Relaxed structures from a DFT study of an O vacancy holding one H in amorphous In-Sn-Zn oxide (In:Sn:Zn = 1:1:1)

They can include metastable forms and reference structures, such as a clean host or a free molecule. Learned potentials proposed many of the starting structures, and made any amorphous part.

A periodic cell (In20O90Sn20Zn20), relaxed in r2SCAN:
150
Lattice="12.3666 0 0 0 12.3666 0 0 0 12.3666" pbc="T T T"
O 0.999 7.085 0.043
O 5.58 9.977 0.07
O 1.983 10.966 0.131
O 2.649 2.156 0.158
O 3.14 5.268 0.178
Zn 0.873 9.236 0.176
O 0.546 4.124 0.387
O 4.202 7.818 0.543
O 9.664 0.126 0.627
In 4.322 3.428 0.567
O 5.848 4.811 0.648
O 8.885 9.152 0.696
Zn 9.158 5.244 0.949
O 11.57 10.05 0.86
O 0.524 0.731 1.248
Sn 7.918 1.027 1.228
O 10.787 6.591 1.229
Zn 7.245 9.951 1.204
Sn 2.663 6.787 1.407
O 4.11 11.791 1.375
O 6.017 2.013 1.544
O 10.331 3.884 1.599
Sn 1.477 2.488 1.793
Zn 6.077 6.694 1.81
O 2.156 8.701 1.884
In 4.378 9.51 1.888
Sn 2.134 11.846 1.982
Sn 11.977 5.139 2.083
O 7.171 11.754 2.134
In 11.304 11.884 2.127
Zn 6.71 3.793 2.21
O 7.722 5.481 2.24
In 10.329 8.719 2.205
O 3.16 3.51 2.342
Zn 5.312 0.43 2.453
O 6.269 8.747 2.53
O 1.458 5.798 2.707
O 4.135 6.413 2.81
O 8.42 1.819 2.985
O 0.141 3.343 3.02
O 2.422 1.103 3.135
O 0.718 10.975 3.081
O 10.124 10.603 3.249
In 10.324 2.767 3.312
O 12.022 8.306 3.516
O 3.268 10.427 3.47
Zn 9.002 6.006 3.626
O 8.843 7.902 3.554
O 11.042 0.865 3.746
O 5.459 3.896 3.741
Sn 1.488 9.2 3.74
Sn 3.335 4.824 3.804
O 10.96 5.463 3.859
In 7.956 12.326 4.232
O 5.738 0.296 4.37
Sn 7.188 8.696 4.436
O 6.314 6.879 4.606
Zn 5.337 2.165 4.823
Zn 11.198 10.027 4.769
Zn 11.197 7.127 4.921
O 2.438 7.779 4.897
Zn 4.523 11.076 4.94
O 2.001 3.951 5.023
O 8.373 4.779 4.958
Zn 2.286 1.179 5.062
Zn 0.117 4.358 5.091
O 8.034 10.418 5.056
O 5.359 9.366 5.157
Sn 6.367 4.992 5.253
O 10.929 3.038 5.39
In 4.416 7.537 5.427
O 4.278 5.404 5.543
O 0.714 9.695 5.608
Sn 10.954 0.891 5.747
O 8.878 1.067 5.753
O 10.394 8.575 5.839
O 3.783 2.095 5.977
O 0.656 0.826 6.144
O 6.413 3.161 6.101
O 12.333 6.089 6.16
O 3.218 11.867 6.162
O 10.746 11.296 6.297
In 9.519 4.093 6.495
In 1.32 7.812 6.689
O 7.631 8.39 6.693
Sn 9.134 9.78 6.754
In 1.437 11.114 6.923
In 2.771 3.75 6.982
O 6.782 5.56 7.256
In 4.264 0.698 7.618
O 0.612 3.683 7.582
O 2.2 5.871 7.58
O 4.698 7.569 7.633
Zn 8.514 1.154 7.698
O 10.735 1.267 7.801
O 2.428 9.364 7.826
O 8.293 11.328 7.794
O 8.43 3.184 7.982
Sn 6.387 3.673 8.022
O 10.393 5.109 8.101
O 4.471 4.314 8.192
Sn 0.008 5.521 8.184
Sn 6.72 7.407 8.17
O 5.331 11.319 8.194
In 0.452 1.712 8.255
Zn 4.345 9.663 8.334
O 2.68 1.93 8.374
O 5.878 1.766 8.504
O 0.237 7.514 8.466
O 10.212 9.659 8.49
In 10.713 11.641 8.563
O 0.516 11.89 8.608
Sn 3.739 6.04 8.853
O 6.295 9.061 9.433
Sn 7.055 11.13 9.399
O 8.042 6.75 9.462
Zn 11.54 8.727 9.451
O 8.145 0.711 9.626
In 9.253 4.378 9.73
Zn 2.025 8.779 9.721
O 7.005 3.819 9.992
O 2.509 4.17 10.037
O 5.307 6.553 10.043
O 2.577 6.957 10.173
O 12.182 5.376 10.334
O 2.916 0.134 10.356
O 0.719 1.799 10.416
Sn 2.781 2.177 10.444
O 3.801 9.553 10.363
Sn 6.524 1.742 10.477
O 10.355 2.844 10.53
O 0.583 9.702 10.561
O 10.994 11.992 10.64
O 8.318 10.233 10.694
In 0.868 11.862 10.787
O 5.978 12.184 10.845
Zn 9.646 1.148 11.028
O 4.746 2.518 11.029
In 8.495 8.084 11.042
O 10.538 8.285 11.028
Sn 5.185 8.347 11.211
Zn 11.97 3.204 11.335
Sn 1.642 5.462 11.268
In 6.731 5.465 11.265
O 8.879 5.507 11.482
In 4.136 11.387 11.586
Zn 11.413 6.781 11.75
O 7.92 2.037 11.919
In 10.054 10.523 11.857
O 6.782 7.432 12.117

A periodic cell (HIn20O89Sn20Zn20, charge +1), relaxed in r2SCAN:
150
Lattice="12.3666 0 0 0 12.3666 0 0 0 12.3666" pbc="T T T"
O 1.061 7.112 0.05
O 5.613 9.958 0.06
O 2.012 10.996 0.1
O 2.667 2.095 0.204
O 3.188 5.291 0.209
Zn 0.922 9.275 0.204
O 0.57 4.126 0.417
O 9.629 0.106 0.578
O 4.113 7.88 0.591
O 8.864 9.178 0.609
In 4.328 3.371 0.668
O 5.836 4.756 0.846
O 11.579 10.043 0.839
Zn 9.145 5.244 1.045
O 0.486 0.75 1.208
Sn 7.897 1.016 1.213
O 10.802 6.628 1.212
Zn 7.242 9.931 1.257
O 4.122 11.768 1.374
O 5.978 1.96 1.538
Sn 2.644 6.786 1.465
O 10.361 3.904 1.597
Sn 1.413 2.532 1.746
O 2.153 8.726 1.909
In 4.373 9.545 1.925
Sn 2.134 11.911 1.943
Sn 11.975 5.162 2.1
In 11.303 11.901 2.099
Zn 6.089 6.599 2.176
In 10.36 8.725 2.188
O 7.195 11.757 2.17
Zn 6.792 3.673 2.332
O 3.098 3.548 2.36
O 7.743 5.426 2.364
Zn 5.306 0.399 2.485
O 6.264 8.764 2.562
O 1.44 5.813 2.762
O 8.345 1.954 2.934
O 4.112 6.431 2.876
O 0.734 11.014 3.032
O 2.376 1.169 3.096
O 0.132 3.361 3.056
O 10.156 10.598 3.217
In 10.297 2.815 3.323
O 8.866 7.94 3.534
O 12.051 8.345 3.515
O 3.289 10.466 3.516
O 10.962 0.884 3.717
Zn 9.016 6.048 3.712
Sn 1.513 9.258 3.745
O 5.437 3.89 3.795
Sn 3.359 4.798 3.848
O 10.958 5.503 3.87
In 7.936 0.048 4.254
O 5.74 0.326 4.395
O 6.304 6.86 4.492
Sn 7.22 8.724 4.455
Zn 11.26 10.075 4.725
Zn 2.114 1.657 4.948
Zn 5.302 2.169 4.903
Zn 11.246 7.17 4.922
O 2.431 7.824 4.907
O 8.376 4.81 5.03
O 8.059 10.494 5.025
Zn 4.548 11.098 4.967
O 2.023 3.824 5.051
Zn 0.142 4.396 5.101
O 5.406 9.377 5.199
Sn 6.37 5.019 5.301
O 10.953 3.078 5.383
In 4.414 7.562 5.392
O 4.256 5.426 5.585
O 0.752 9.797 5.583
Sn 10.98 0.949 5.722
O 8.905 1.165 5.73
O 10.541 8.65 5.888
O 3.74 2.051 6.029
O 0.69 0.89 6.106
O 0.016 6.111 6.148
O 6.368 3.196 6.164
O 10.785 11.347 6.293
In 9.583 4.155 6.526
O 7.808 8.339 6.504
O 3.44 11.637 6.457
In 1.303 7.89 6.684
Sn 9.184 9.849 6.668
In 1.478 11.219 6.883
In 2.795 3.768 7.081
O 6.72 5.655 7.281
O 0.635 3.703 7.573
O 2.206 5.889 7.611
O 4.648 7.704 7.587
In 4.267 0.717 7.698
Zn 8.606 1.324 7.683
O 8.408 11.457 7.741
O 10.757 1.342 7.778
O 2.35 9.409 7.854
O 8.421 3.3 8.007
Sn 6.378 3.748 8.071
O 10.476 5.13 8.112
Zn 4.293 9.711 8.106
Sn 0.072 5.553 8.194
Sn 6.916 7.531 8.183
In 0.469 1.761 8.283
O 4.463 4.378 8.282
O 5.433 11.276 8.277
O 2.683 1.948 8.427
O 0.237 7.551 8.458
In 10.744 11.706 8.512
O 5.878 1.802 8.567
O 10.121 9.702 8.554
O 0.522 11.939 8.59
Sn 3.826 6.212 8.757
Sn 7.131 11.426 9.316
O 8.289 6.655 9.401
Zn 11.559 8.76 9.43
H 9.039 9.851 9.544
O 8.187 0.832 9.622
In 9.228 4.56 9.74
Zn 2.09 8.829 9.729
O 6.992 3.875 10.04
O 2.394 4.092 10.072
O 5.335 6.563 10.099
O 2.653 6.998 10.171
O 4.017 9.537 10.237
O 2.991 0.126 10.336
O 8.354 10.067 10.314
O 12.237 5.44 10.367
O 0.702 1.755 10.456
Sn 6.537 1.852 10.543
Sn 2.78 2.166 10.501
O 10.335 2.975 10.529
O 0.613 9.719 10.559
O 10.936 11.979 10.607
In 0.886 11.875 10.772
O 6.105 12.247 10.928
O 10.559 8.319 11.025
Zn 9.708 1.249 11.062
O 4.744 2.573 11.081
In 8.595 7.738 11.219
Zn 11.993 3.299 11.282
Sn 1.729 5.498 11.258
Sn 5.128 8.258 11.322
In 6.58 5.383 11.429
O 8.752 5.544 11.612
In 4.221 11.376 11.556
Zn 11.543 6.863 11.768
In 10.075 10.489 11.83
O 7.951 2.117 11.96
O 6.756 7.4 12.158

A periodic cell (HIn20O89Sn20Zn20, charge +1), relaxed in HSE06:
150
Lattice="12.3666 0 0 0 12.3666 0 0 0 12.3666" pbc="T T T"
O 1.073 7.122 0.026
O 5.555 9.938 0.077
O 1.982 11.023 0.09
O 2.642 2.106 0.217
O 3.138 5.29 0.213
Zn 0.914 9.294 0.213
O 0.528 4.109 0.441
O 9.646 0.089 0.584
In 4.277 3.407 0.626
O 4.136 7.824 0.631
O 8.864 9.183 0.597
O 5.797 4.755 0.788
O 11.562 10.045 0.84
Zn 9.127 5.247 1.049
O 0.473 0.791 1.231
Sn 7.921 0.99 1.229
O 10.788 6.62 1.204
Zn 7.222 9.903 1.243
O 4.096 11.784 1.371
Sn 2.614 6.769 1.48
O 6.041 1.98 1.58
O 10.317 3.909 1.663
Sn 1.403 2.57 1.758
O 2.165 8.718 1.904
In 4.352 9.535 1.922
Sn 2.12 11.971 1.897
Sn 11.937 5.165 2.102
O 7.17 11.736 2.127
In 11.32 11.904 2.106
In 10.346 8.751 2.197
Zn 6.696 3.735 2.29
Zn 6.066 6.648 2.253
O 3.097 3.574 2.354
O 7.701 5.435 2.356
Zn 5.33 0.392 2.464
O 6.245 8.764 2.578
O 1.376 5.831 2.732
O 4.073 6.401 2.892
O 8.46 1.78 2.97
O 0.78 11.019 2.986
O 2.364 1.194 3.088
O 0.127 3.386 3.072
O 10.172 10.62 3.217
In 10.341 2.756 3.331
O 8.847 7.946 3.513
O 12.062 8.392 3.502
O 3.325 10.427 3.53
Zn 8.999 6.045 3.704
Sn 1.536 9.279 3.733
O 11.088 0.876 3.754
O 5.434 3.903 3.834
Sn 3.418 4.762 3.876
O 10.944 5.54 3.87
In 7.947 0.031 4.263
O 5.763 0.328 4.389
O 6.294 6.864 4.492
Sn 7.226 8.721 4.469
Zn 11.281 10.088 4.725
Zn 5.334 2.159 4.941
Zn 11.283 7.191 4.906
O 2.435 7.852 4.913
Zn 2.124 1.652 4.955
O 8.075 10.485 5.012
Zn 4.56 11.085 4.976
O 2.051 3.84 5.057
Zn 0.157 4.414 5.067
O 8.359 4.867 5.076
O 5.431 9.367 5.224
Sn 6.366 5.046 5.344
O 10.941 3.082 5.388
In 4.409 7.577 5.4
O 4.275 5.449 5.597
O 0.781 9.822 5.566
Sn 10.993 0.948 5.742
O 8.927 1.145 5.739
O 10.556 8.665 5.873
O 3.748 2.068 6.043
O 0.698 0.898 6.13
O 0.042 6.116 6.14
O 6.372 3.224 6.189
O 10.788 11.354 6.296
O 3.436 11.676 6.442
In 9.588 4.172 6.523
O 7.851 8.323 6.477
In 1.318 7.903 6.681
Sn 9.198 9.843 6.657
In 1.494 11.222 6.88
In 2.791 3.76 7.103
O 6.683 5.675 7.316
O 0.657 3.694 7.599
O 2.207 5.87 7.626
O 4.581 7.714 7.568
In 4.268 0.724 7.698
Zn 8.624 1.353 7.682
O 8.4 11.427 7.726
O 10.772 1.329 7.789
O 2.344 9.429 7.852
O 8.419 3.336 8.008
Sn 6.371 3.763 8.093
O 10.51 5.106 8.103
Zn 4.306 9.687 8.127
Sn 0.091 5.553 8.174
Sn 6.971 7.565 8.199
In 0.483 1.748 8.277
O 4.453 4.384 8.294
O 5.427 11.277 8.273
O 2.691 1.93 8.445
O 0.242 7.547 8.434
O 10.127 9.704 8.535
In 10.751 11.692 8.499
O 5.859 1.818 8.57
O 0.522 11.927 8.576
Sn 3.843 6.227 8.73
Sn 7.129 11.431 9.283
O 8.338 6.616 9.384
Zn 11.551 8.747 9.414
H 9.018 9.875 9.543
O 8.161 0.833 9.586
In 9.242 4.566 9.731
Zn 2.079 8.816 9.713
O 6.968 3.854 10.056
O 2.375 4.049 10.123
O 5.286 6.545 10.136
O 2.651 6.984 10.141
O 12.257 5.446 10.349
O 4.021 9.513 10.251
O 8.344 10.093 10.295
O 2.981 0.108 10.356
O 0.698 1.721 10.443
Sn 6.521 1.831 10.538
Sn 2.765 2.134 10.515
O 10.322 2.992 10.554
O 0.613 9.711 10.553
O 10.917 11.96 10.589
In 0.882 11.849 10.738
O 6.094 12.223 10.887
Zn 9.697 1.246 11.044
O 10.557 8.317 11.016
O 4.728 2.505 11.106
Sn 1.73 5.515 11.232
In 8.612 7.724 11.186
Zn 12.014 3.286 11.261
Sn 5.091 8.228 11.34
In 6.587 5.401 11.409
O 8.735 5.535 11.613
In 4.225 11.368 11.552
Zn 11.556 6.875 11.779
In 10.066 10.497 11.838
O 7.937 2.032 11.948
O 6.771 7.437 12.082

A periodic cell (HIn20O89Sn20Zn20, charge +1), relaxed in r2SCAN:
150
Lattice="12.3666 0 0 0 12.3666 0 0 0 12.3666" pbc="T T T"
O 1.023 7.087 0.1
O 1.996 11.043 0.06
O 2.652 2.096 0.175
O 3.203 5.273 0.213
Zn 0.963 9.265 0.224
O 5.614 10.055 0.205
O 0.575 4.133 0.396
O 4.229 7.895 0.544
O 8.874 9.286 0.513
O 9.622 0.141 0.629
In 4.372 3.29 0.684
O 5.878 4.669 0.82
O 11.641 10.024 0.906
Zn 9.154 5.288 0.985
O 0.431 0.78 1.189
O 10.805 6.671 1.206
Sn 7.88 1.049 1.252
Zn 7.296 9.989 1.314
Sn 2.737 6.822 1.407
O 5.921 1.857 1.52
O 4.044 11.755 1.456
O 10.394 3.979 1.565
Sn 1.399 2.565 1.72
O 2.193 8.748 1.862
Sn 2.063 11.969 1.882
Zn 6.17 6.701 1.968
In 4.408 9.525 1.954
Sn 12.003 5.216 2.106
In 11.267 11.927 2.126
In 10.396 8.709 2.191
O 3.105 3.529 2.338
Zn 6.874 3.691 2.318
O 7.756 5.516 2.297
O 7.249 11.791 2.279
Zn 5.282 0.347 2.539
O 6.344 8.782 2.615
O 1.517 5.824 2.722
O 8.279 2.197 2.842
O 4.159 6.482 2.882
O 0.123 3.385 3.034
O 0.783 11.016 3.033
O 2.32 1.191 3.073
O 10.187 10.568 3.235
In 10.252 2.902 3.31
O 12.099 8.321 3.498
O 8.954 7.919 3.565
O 3.391 10.273 3.644
O 10.828 0.918 3.697
O 5.444 3.828 3.722
Zn 9.026 6.019 3.686
Sn 1.559 9.23 3.736
Sn 3.311 4.827 3.785
O 10.986 5.514 3.871
In 7.874 12.312 4.335
O 5.696 0.238 4.453
Sn 7.288 8.65 4.509
O 6.361 6.807 4.56
Zn 11.303 10.064 4.729
Zn 5.252 2.127 4.838
Zn 2.045 1.697 4.91
O 8.402 4.627 4.869
Zn 11.269 7.175 4.93
O 2.393 7.757 4.933
O 1.998 3.829 5.009
Zn 0.11 4.38 5.141
O 8.115 10.415 5.084
Zn 4.563 10.969 5.08
Sn 6.388 4.911 5.211
In 4.403 7.497 5.264
O 10.913 3.064 5.38
O 5.49 9.269 5.353
O 4.258 5.363 5.526
O 0.799 9.806 5.549
Sn 10.914 0.956 5.713
O 8.831 1.1 5.752
O 3.695 2.013 5.981
O 10.715 8.665 5.971
O 0.64 0.898 6.069
O 6.338 3.101 6.117
O 0.026 6.102 6.155
O 10.797 11.357 6.306
O 8.086 8.186 6.438
In 9.486 4.091 6.52
O 3.395 11.556 6.545
In 1.302 7.903 6.731
Sn 9.28 9.805 6.734
In 1.361 11.274 6.85
In 2.817 3.797 7.009
O 6.969 5.459 7.158
O 0.618 3.68 7.505
O 4.147 7.654 7.573
In 4.25 0.744 7.663
Zn 8.507 1.169 7.723
O 2.171 5.805 7.685
O 10.71 1.336 7.773
H 5.09 7.898 7.773
O 8.297 11.325 7.784
O 8.421 3.148 8.015
Sn 6.408 3.669 8.027
Sn 7.118 7.348 8.032
O 2.137 9.504 7.967
O 10.461 5.026 8.089
O 4.533 4.397 8.194
Sn 0.05 5.516 8.176
Zn 3.987 10.014 8.151
In 0.436 1.79 8.265
O 5.375 11.309 8.253
O 2.691 2.004 8.402
O 5.904 1.751 8.546
O 0.206 7.499 8.473
O 10.158 9.764 8.621
In 10.702 11.743 8.562
O 0.487 12.008 8.602
Sn 3.722 6.054 8.96
O 8.45 6.659 9.319
Zn 11.566 8.761 9.395
Sn 7.02 11.216 9.37
O 8.176 0.638 9.692
In 9.216 4.507 9.736
Zn 2.082 8.821 9.832
O 6.991 3.858 10.01
O 2.557 4.209 10.066
O 5.306 6.621 10.144
O 2.538 6.991 10.239
O 7.102 9.36 10.208
O 2.981 0.158 10.316
O 3.993 9.586 10.295
O 0.721 1.845 10.429
O 12.209 5.378 10.377
Sn 6.536 1.779 10.522
Sn 2.8 2.208 10.465
O 10.295 2.919 10.55
O 0.567 9.734 10.606
In 0.905 11.906 10.738
O 10.954 11.988 10.661
O 6.027 12.212 10.922
O 10.536 8.333 11.006
Zn 9.668 1.212 11.138
O 4.756 2.556 11.056
In 8.536 7.8 11.116
Zn 11.939 3.303 11.289
Sn 1.677 5.464 11.325
Sn 5.351 8.438 11.285
In 6.543 5.373 11.405
O 8.732 5.557 11.55
In 4.167 11.407 11.613
Zn 11.515 6.865 11.745
In 10.265 10.413 11.809
O 7.91 2.091 11.953
O 6.795 7.354 12.249

A periodic cell (HIn20O89Sn20Zn20, charge +1), relaxed in HSE06:
150
Lattice="12.3666 0 0 0 12.3666 0 0 0 12.3666" pbc="T T T"
O 1.065 7.062 0.041
O 1.963 11.109 0.04
O 2.637 2.005 0.242
O 3.243 5.268 0.201
O 5.621 10.081 0.214
Zn 0.984 9.294 0.279
O 0.599 4.104 0.397
O 4.19 7.928 0.506
O 8.886 9.329 0.462
O 9.61 0.311 0.737
In 4.383 3.194 0.713
O 5.957 4.455 0.736
Zn 9.244 5.228 0.877
O 11.64 10.05 0.917
O 10.831 6.67 1.174
O 0.367 0.838 1.259
Sn 7.845 1.154 1.319
Zn 7.347 10.127 1.292
Sn 2.726 6.806 1.379
O 10.465 3.966 1.549
O 5.859 1.758 1.564
O 3.973 11.637 1.577
Sn 1.398 2.62 1.751
O 2.166 8.735 1.841
Sn 1.999 12.061 1.823
Zn 6.777 7.091 1.947
In 4.402 9.487 1.92
Sn 12.007 5.235 2.099
In 11.194 11.974 2.109
O 7.88 5.552 2.199
In 10.42 8.729 2.191
O 3.103 3.582 2.335
O 7.301 11.859 2.347
Zn 6.87 3.83 2.355
Zn 5.268 0.264 2.587
O 6.409 8.92 2.633
O 1.472 5.83 2.66
O 8.26 2.393 2.809
O 4.016 6.541 2.94
O 0.908 10.995 3.037
O 2.307 1.226 3.074
O 0.131 3.412 3.082
O 10.238 10.569 3.232
In 10.275 2.906 3.295
O 8.891 7.926 3.438
O 12.1 8.32 3.479
O 10.775 0.927 3.723
O 5.418 3.88 3.749
Zn 9.074 6.024 3.672
Sn 1.565 9.181 3.736
Sn 3.357 4.828 3.823
O 3.572 9.812 3.806
O 10.991 5.532 3.855
O 6.41 6.836 4.387
In 7.826 12.266 4.42
O 5.68 0.21 4.513
Sn 7.344 8.646 4.562
Zn 11.342 10.086 4.737
In 4.363 7.632 4.845
Zn 2.055 1.691 4.934
Zn 5.263 2.144 4.878
O 8.362 4.742 4.916
Zn 11.369 7.17 4.943
O 2.301 7.671 4.946
O 2.055 3.861 5.053
Zn 0.13 4.364 5.114
O 8.174 10.389 5.108
Sn 6.347 5.01 5.236
Zn 4.596 10.879 5.169
O 10.867 3.072 5.383
O 4.31 5.537 5.497
O 5.583 9.201 5.464
O 0.828 9.797 5.541
Sn 10.884 0.965 5.729
O 8.798 1.075 5.779
O 10.719 8.667 5.923
O 3.695 2.028 6.014
O 0.609 0.904 6.079
O 6.319 3.178 6.113
O 0.019 6.041 6.179
O 10.782 11.368 6.313
O 8.157 8.136 6.432
In 9.476 4.155 6.511
O 3.351 11.571 6.504
In 1.402 7.863 6.782
Sn 9.321 9.769 6.753
In 1.34 11.252 6.856
In 2.787 3.771 7.096
O 6.907 5.494 7.174
H 5.053 7.903 7.536
O 0.624 3.656 7.556
In 4.216 0.714 7.66
Zn 8.497 1.23 7.742
O 2.186 5.796 7.706
O 4.079 7.833 7.657
O 10.687 1.333 7.782
O 8.304 11.234 7.815
O 8.395 3.209 7.994
Sn 6.372 3.695 8.024
Sn 7.082 7.387 8.007
O 2.076 9.527 8.02
O 10.461 5.009 8.111
O 4.504 4.448 8.22
Sn 0.048 5.489 8.184
Zn 3.985 9.919 8.212
O 5.339 11.282 8.215
In 0.426 1.758 8.269
O 2.667 1.948 8.425
O 5.848 1.779 8.518
O 0.228 7.459 8.457
O 10.211 9.753 8.612
In 10.648 11.75 8.567
O 0.435 11.986 8.59
Sn 3.787 6.178 8.882
O 8.422 6.686 9.273
Sn 6.975 11.203 9.335
Zn 11.588 8.719 9.358
O 8.101 0.633 9.632
In 9.184 4.477 9.719
Zn 2.062 8.796 9.879
O 6.935 3.843 9.999
O 2.467 4.076 10.102
O 5.321 6.652 10.177
O 2.562 6.95 10.207
O 7.063 9.364 10.215
O 2.959 0.114 10.32
O 3.971 9.58 10.342
O 0.688 1.76 10.44
O 12.246 5.353 10.371
Sn 6.483 1.756 10.489
Sn 2.761 2.139 10.504
O 10.261 2.925 10.598
O 0.53 9.715 10.648
In 0.883 11.876 10.693
O 10.877 11.956 10.671
O 5.969 12.186 10.856
O 10.531 8.258 10.965
O 4.706 2.463 11.076
In 8.519 7.786 11.053
Zn 9.634 1.216 11.217
Zn 11.95 3.282 11.275
Sn 1.727 5.425 11.305
Sn 5.36 8.455 11.299
In 6.509 5.362 11.418
O 8.69 5.551 11.492
In 4.148 11.392 11.624
Zn 11.566 6.829 11.72
In 10.365 10.279 11.721
O 7.832 2.013 11.927
O 6.819 7.37 12.262

A periodic cell (HIn20O89Sn20Zn20, charge +1), relaxed in r2SCAN:
150
Lattice="12.3666 0 0 0 12.3666 0 0 0 12.3666" pbc="T T T"
O 1.025 7.122 0.048
O 5.521 9.929 0.087
O 2.018 10.976 0.097
O 2.658 2.101 0.182
O 3.121 5.283 0.21
Zn 0.874 9.271 0.183
O 0.526 4.102 0.404
O 9.658 0.085 0.564
In 4.293 3.412 0.605
O 4.206 7.749 0.694
O 8.879 9.118 0.663
O 5.798 4.799 0.761
O 11.537 10.056 0.817
Zn 9.126 5.278 1.021
O 0.487 0.745 1.165
Sn 7.922 0.988 1.174
O 10.784 6.611 1.22
Zn 7.224 9.885 1.179
O 4.116 11.807 1.388
O 6.053 1.989 1.525
Sn 2.603 6.76 1.492
O 10.294 3.891 1.61
Sn 1.399 2.531 1.725
O 2.182 8.725 1.886
In 4.37 9.534 1.937
Sn 2.134 11.927 1.925
Zn 6.011 6.641 2.034
Sn 11.934 5.133 2.082
O 7.19 11.71 2.084
In 11.295 11.899 2.062
In 10.334 8.742 2.184
O 3.09 3.542 2.324
Zn 6.709 3.743 2.259
O 7.688 5.452 2.316
Zn 5.372 0.393 2.466
O 6.267 8.743 2.561
O 1.37 5.805 2.754
O 8.453 1.751 2.948
O 4.064 6.385 2.911
O 0.11 3.342 3.042
O 0.735 11.003 2.983
O 2.335 1.177 3.089
O 10.109 10.657 3.248
In 10.309 2.766 3.318
O 12.049 8.383 3.476
O 3.306 10.455 3.528
O 8.909 7.915 3.58
O 11.045 0.858 3.739
Zn 8.986 6.013 3.669
Sn 1.529 9.268 3.72
O 5.424 3.84 3.79
Sn 3.391 4.724 3.855
O 10.927 5.463 3.863
In 8.101 12.263 4.151
O 5.821 0.256 4.372
Sn 7.217 8.653 4.449
O 6.264 6.826 4.497
Zn 11.289 10.091 4.704
Zn 11.287 7.122 4.831
Zn 2.117 1.641 4.945
Zn 5.367 2.076 4.921
O 2.403 7.831 4.907
Zn 4.6 11.073 4.946
O 2.023 3.774 5.035
O 8.355 4.757 4.975
Zn 0.141 4.352 5.094
O 8.077 10.398 5.066
O 5.429 9.335 5.243
Sn 6.357 4.986 5.283
O 10.921 3.044 5.394
In 4.382 7.525 5.391
O 0.777 9.856 5.543
O 4.241 5.373 5.601
Sn 10.973 0.916 5.738
O 8.892 1.017 5.786
O 10.729 8.586 5.902
O 3.763 2.008 6.014
O 0.698 0.866 6.116
O 0.03 6.08 6.118
O 6.372 3.171 6.163
O 10.745 11.309 6.312
O 7.92 8.171 6.443
In 9.581 4.209 6.497
O 3.522 11.585 6.481
In 1.227 7.924 6.654
Sn 9.289 9.67 6.661
In 1.539 11.228 6.87
H 7.224 11.079 6.98
In 2.819 3.758 7.057
O 6.716 5.633 7.25
O 0.634 3.687 7.54
O 2.189 5.864 7.614
O 4.606 7.677 7.581
O 7.961 11.026 7.61
In 4.284 0.698 7.724
Zn 8.629 1.366 7.699
O 10.77 1.292 7.797
O 2.324 9.399 7.841
O 8.44 3.315 7.985
Sn 6.384 3.752 8.064
O 10.478 5.158 8.089
Sn 6.899 7.529 8.129
Zn 4.27 9.689 8.114
Sn 0.084 5.545 8.168
In 0.489 1.761 8.269
O 4.466 4.366 8.287
O 2.702 1.953 8.414
O 0.214 7.549 8.445
O 5.399 11.254 8.409
O 5.902 1.798 8.55
O 10.123 9.766 8.515
In 10.871 11.668 8.523
O 0.603 11.946 8.591
Sn 3.797 6.191 8.767
O 8.211 6.607 9.384
Zn 11.512 8.761 9.406
O 8.204 0.641 9.504
Sn 7.092 11.252 9.509
In 9.25 4.569 9.728
Zn 2.044 8.822 9.711
O 7.009 3.842 10.03
O 2.391 4.11 10.069
O 5.289 6.547 10.112
O 2.625 7.003 10.176
O 2.981 0.134 10.338
O 12.206 5.428 10.347
O 3.973 9.507 10.261
O 0.702 1.764 10.437
Sn 6.526 1.82 10.51
Sn 2.776 2.176 10.484
O 10.331 2.946 10.473
O 0.583 9.729 10.544
O 8.155 10.048 10.642
O 10.967 11.972 10.609
In 0.886 11.883 10.796
Zn 9.731 1.206 11.007
O 10.537 8.309 10.994
O 6.074 12.271 11.008
O 4.742 2.574 11.052
In 8.53 7.867 11.088
Sn 1.682 5.51 11.249
Zn 11.974 3.284 11.254
Sn 5.058 8.215 11.346
In 6.64 5.414 11.364
O 8.791 5.576 11.578
In 4.182 11.375 11.574
Zn 11.479 6.854 11.77
In 10.004 10.466 11.782
O 7.992 2.024 11.869
O 6.753 7.425 12.115
